DFT results

Crystal & System & Method & Remark & min. d(O–In), adsorbate O to surface In [Å] & min. d(Si–O), adsorbate Si to surface O [Å] & Largest Si-O bond length change, adsorbed minus free molecule [Å] & Largest C-O bond length change, adsorbed minus free molecule [Å] \\
\hline
Si(OEt)4 adsorbed on fluorinated bixbyite In2O3(111), with 3.4 bridging F per nm² & adsorbed as the whole molecule, 0.56 per square nanometre & r²SCAN+rVV10 & a bond of the surface opens & 2.22 & 1.78 & 0.116 & 0.022 \\